Computed values

r²SCAN run on Rh18Zn10GeB8 in P4/mbm finished: density ρ = 9.87 g cm⁻³, decomposition energy (negative if stable) = 10 meV/atom, crystal binding energy relative to isolated atoms = 4.97 eV per atom, total density of states (TDOS) at EF = 0.25 per eV per atom
r²SCAN run on Nb3Ti3N in Fd-3m finished: density ρ = 6.67 g cm⁻³, decomposition energy (negative if stable) = 273 meV/atom, crystal binding energy relative to isolated atoms = 5.80 eV per atom, total density of states (TDOS) at EF = 1.05 per eV per atom
PET-MAD, on structures that it relaxed and DFT didn't run on CoLaGeN(001) surface in P4/nmm (remark: on the LaN side of (001), next to La and N) finished: MLIP energy of adjacent coadsorbed H2 fragments (MLIP-relaxed structures) = -0.57 eV
r²SCAN run on Zr2Hf2C3 in C2/c finished: ⟨γ⟩_Wulff = 2.03 J/m², percentage area of the main crystallographic form in the equilibrium habit = 54.9 %, particle flatness (Wulff model) = 1.01, elongation of the equilibrium crystal habit = 1.04, sphericity of the Wulff shape = 0.85, formation energy ΔEf for a 5 nm crystallite = -0.703 eV per atom
r2SCAN+rVV10 run on SnTl2Te3(100) surface in Pnma finished: surface energy γ = 0.31 J/m²
r²SCAN run on PdFe4(011) surface in Fmmm finished: workfunction = 4.30 eV
r2SCAN+rVV10 run on ordered ZnSn0.5Si0.5As2 in I-4, element: Sn finished: range of ¹¹⁹Sn Mössbauer isomer shifts across sites = 0.00 mm/s, peak separation of the ¹¹⁹Sn quadrupole doublet = 0.07 mm/s
r²SCAN run on ordered CuHf0.125Ti1.875O5 in P1 finished: E_f = -2.64 eV per atom
r²SCAN run on Al9Rh4Sc11 in Cmmm finished: density ρ = 4.26 g cm⁻³, decomposition energy (negative if stable) = 23 meV/atom, crystal binding energy relative to isolated atoms = 4.81 eV per atom, total density of states (TDOS) at EF = 0.47 per eV per atom
r²SCAN run on NbW8 in I4/mmm finished: B0 = 302 GPa
B3LYP run on Cu16InAl15Se24S8 in P1 finished: E_f = -0.94 eV per atom
optB86b-vdW run on PbLi2GeS4 in I-42m finished: total magnetic moment per atom = 0.00 μB per atom
HSE06 with spin-orbit coupling run on CdO in Fm-3m finished: calculated bandgap energy = 0.88 eV [measured: optical gap 2.3 eV (undoped)]
r²SCAN run on beta-Mn-type Re2Mo3C finished: total magnetic moment per atom = 0.00 μB per atom
r2SCAN, against HSE06's band edges run on Mg2PN3 in Cmc2_1, Zr_{P} finished: acceptor ionization energy = 0.76 eV, ionization energy of the deepest defect level, measured from the nearer band edge = 0.76 eV
r²SCAN run on ScZr2N3 in Immm, neutral N vacancy finished: ΔM_tot per vacancy = 0.00 μB
r²SCAN run on Ga5Ni3Zr2 in Cmc2_1 finished: B0 = 140 GPa
RPBE run on Cu6ZrSi2(103) surface in P4/mmm finished: workfunction = 4.14 eV
r²SCAN run on Ir3Rh7 in C2/m, Sb at infinite dilution finished: dissolution energy of antimony = -0.65 eV, enthalpy of solution of Sb at saturation = 0.47 eV, change in supercell volume due to one Sb atom = 4.9 Å^3
r²SCAN run on Y2MgCo2 in Immm finished: mean atomic volume = 20.2 Å³ per atom
r²SCAN run on AlFeHf(010) surface in Cmcm finished: workfunction = 4.01 eV
HSE06 run on wurtzite-stannite CdCu2GeSe4 finished: calculated smallest direct gap = 0.98 eV [measured: band gap 1.2 eV (wurtz-stannite, 300 K, direct)]
r2SCAN+rVV10 run on InSbSe(201) surface in Pnma (remark: may be polar) finished: surface energy γ = 0.60 J/m²
r²SCAN run on TaGe in Immm finished: lowest energy change on exchanging the positions of two dissimilar atoms = 4.45 eV